DFT results

r²SCAN+rVV10 predicts that BrCl2HK4 (P2/m) has a distance to the convex hull of 27 meV/atom, a cohesive energy Ec of 2.96 eV atom⁻¹ and a mass density of 2.11 g/cm^3.
r²SCAN+rVV10 gives the calcium promethium uranium arsenide Ca3Pm2UAs6 (C2/m) (remark: 4f levels left out) a calculated VBM–CBM gap of 0.60 eV.
r²SCAN+U predicts that Ca6FeMn7O24Sr2 (Amm2) has a saturation magnetization of 0.20 T and an electron spin polarisation at εF of 0.0 %.
r²SCAN+rVV10 predicts that Cl5FTiTl2 (I4mm) has a Tl 6s electron count per atom (filled states) of 2.0, a thallium 6s band centre (filled states only, valence band top at zero) of -2.77 eV, a Tl 6p electron count per atom (filled states) of 0.5, a thallium 6p band centre (filled states only, valence band top at zero) of -2.37 eV, a Ti 3d electron count per atom (filled states) of 2.1 and a titanium 3d band centre (filled states only, valence band top at zero) of -3.20 eV.
r²SCAN+rVV10 gives the rubidium hafnium sulfide Rb2HfS3 (Cmcm) an electric field gradient (EFG) Vzz at rubidium nuclei of -3.37 ×10²¹ V/m², a η of the EFG at Rb of 0.81, a size of the Rb NMR quadrupolar coupling CQ of 10.9 MHz, a highest Rb NQR frequency of 6.00 MHz, an electric field gradient (EFG) Vzz at hafnium nuclei of 8.83 ×10²¹ V/m² and a η of the EFG at Hf of 0.66.
r²SCAN+rVV10 predicts that C14H22O8P2S2 (P-1) has a distance to the convex hull of 136 meV/atom, a cohesive energy Ec of 4.59 eV atom⁻¹ and a mass density of 1.62 g/cm^3.
r2SCAN gives intermetallic YSc3Pt2 (Pmc2_1) a C44 of 18.7 GPa, a C55 of 34.2 GPa and a C66 of 28.9 GPa.
r²SCAN shifted to the HSE06 gap predicts that RbBiF6 (R-3) has an ordinary index no at 589 nm (E ⊥ c) of 1.53 and a refractive index along the c axis at 589 nm of 1.55.
r2SCAN gives BiC2Hf4Se (P-6m2) a ρλ along the worst axis of 62.0 ×10⁻¹⁶ Ω m².
r2SCAN predicts that PdPtAg2 (R3m) has an electronic density of states N(EF) with SO coupling of 0.44 per eV per atom.
r2SCAN gives Na3Ce2PuS6 (C2/m) a net magnetization of 0.00 μB/atom.
r²SCAN+rVV10 gives the barium lanthanum gold selenide BaLaAuSe3 (P2_1/m) a mean Bader charge on barium atoms of 1.46 e, a mean Bader charge on lanthanum atoms of 1.83 e, a mean Bader charge on gold atoms of -0.14 e and a mean Bader charge on selenium atoms of -1.05 e.
r2SCAN predicts that LiO2 (lithium superoxide) (Pbca) has an avg. Bader vol. (Li) of 3.1 Å^3 and an avg. Bader vol. (O) of 12.5 Å^3.
r²SCAN+rVV10 gives SiSe2 (silicon diselenide) (P-4m2) an avg. Bader vol. (Si) of 8.8 Å^3 and an avg. Bader vol. (Se) of 32.8 Å^3.
r2SCAN predicts that intermetallic CrRh4CuAl2 (P4/mmm) has an electric field gradient (EFG) Vzz at copper nuclei of 0.32 ×10²¹ V/m², a η of the EFG at Cu of 0.01, a size of the Cu NMR quadrupolar coupling CQ of 1.68 MHz and a highest Cu NQR frequency of 0.839 MHz.
r2SCAN predicts that intermetallic Ba2AgZn3Ga4 (P-4m2) has an energy width ΔE of the hyperbolic window of 0.00 eV and a mean imaginary part of the interband dielectric function from 800 to 2500 nm of 29.
r2SCAN gives Y6Rh2C (P21/c) a dNN(Y–C) of 2.43 Å and a dNN(Y–Rh) of 2.75 Å.
r²SCAN+rVV10 shifted to the HSE06 gap predicts that NaLaSeS (R3m) has a refractive index n (λ → ∞) of 2.29, a high-frequency relative permittivity of 5.24, a refractive index at 589 nm of 2.43, a zero-frequency electronic birefringence Δn(0) of 0.120, a birefringence at 589 nm of 0.147 and an Abbe's number of 12.
r2SCAN predicts that intermetallic AgAu4Zn5 (P4/mmm) (remark: metallic, and in good metals electrons carry most of the heat) has a K/μ of 5.78, a longitudinal sound velocity of 3.50 km/s, a transverse speed of sound of 1.31 km/s, an average elastic wave velocity vm of 1.49 km/s, a T_Debye of 177 K and a κph,min of 0.55 W m-1 K-1.
r2SCAN predicts that Gd3Si2S8Br (C2/c) has a bulk modulus B0 of 55 GPa.
r2SCAN gives As4HfNi3PdZr2 (Pm) an avg. Bader vol. (Hf) of 13.5 Å^3, an avg. Bader vol. (Zr) of 13.8 Å^3, an avg. Bader vol. (Ni) of 13.1 Å^3, an avg. Bader vol. (Pd) of 19.0 Å^3 and an avg. Bader vol. (As) of 21.0 Å^3.
r2SCAN predicts that the Mössbauer signal from 119Sn nuclei in intermetallic CaLa5Sn3 (P6_3/mcm) has an isomer shift (IS) at the Sn site relative to CaSnO3 or SnO2 of 1.85 mm/s, an electric quadrupole splitting at the tin nucleus of 0.37 mm/s, an electric field gradient (EFG) Vzz at tin nuclei of -4.48 ×10²¹ V/m² and a η of the EFG at Sn of 0.12.
r2SCAN gives the silver iridium sulfide AgIr5S8 (F-43m) a heat of formation of -0.37 eV atom⁻¹.
r²SCAN+rVV10 predicts that HgGaCl4 (P-1) has a bulk modulus B0 of 13 GPa.